When a (001) film of RbBr (about 10 Å thick, with K for the outermost Rb) is calculated with hybrid DFT (HSE06), the calculated energy band gap is 5.40 eV.

We ran DFT (r2SCAN) on a Pb dopant on a Ga site (PbGa) in GaAl5N6 [No. 146] (1 in 4) and found that its total spin moment m_s of the cell is 1 μ_B and its max. atomic spin moment m_s is 0.167 μ_B.